Computed values

Within DFT-r2SCAN, iota-phase Ce7O12 is found to have a bulk modulus of 146 GPa.
ScCu2Al (space group Fm-3m) was studied in DFT-r2SCAN, where its bulk modulus equals 119 GPa.
Within DFT-PBE, yttrium orthoaluminate (YAlO3) (space group Pnma) is found to have a bulk modulus of 190 GPa. When it is measured, the bulk modulus is 192 GPa.
ScNiAs (space group P-62m) was studied in DFT-r2SCAN, where its bulk modulus equals 135 GPa.
Mn4Rh3Au (space group I4/mmm) was studied in DFT-r2SCAN, where its bulk modulus equals 164 GPa.
Within DFT-r2SCAN, RuOsIr2 (space group R-3) is found to have a bulk modulus of 383 GPa.
Within DFT-r2SCAN, rubidium hexaboride (RbB6) (space group Pm-3m) is found to have a bulk modulus of 138 GPa.
Within DFT-PBE, La2NiZn5 (space group P21/m) is found to have a bulk modulus of 66 GPa.
FeSeS (space group P213) was studied in DFT-r2SCAN, where its bulk modulus equals 138 GPa.
NbW3B4 (space group P4/mmm) was studied in DFT-r2SCAN, where its bulk modulus equals 298 GPa.
LiBeSb (space group P63mc) was studied in DFT-r2SCAN, where its bulk modulus equals 58 GPa.
GdFeSi (space group P4/nmm) was studied in DFT-r2SCAN, where its bulk modulus equals 83 GPa.
LuHfS2 (space group P63/mmc) was studied in DFT-PBE, where its bulk modulus equals 121 GPa.
W2CrB6 (space group Cmcm) was studied in DFT-r2SCAN, where its bulk modulus equals 305 GPa.
defect chalcopyrite HgIn2Te4 (space group I-4) was studied in r²SCAN+rVV10, where its bulk modulus equals 29 GPa. When HgIn2Te4 (defect stannite, I-42m) is measured, the bulk modulus is 29.9 GPa (single crystal, 77 K, ultrasonic).
LaAlSi (space group I41md) was studied in DFT-PBE, where its bulk modulus equals 79 GPa.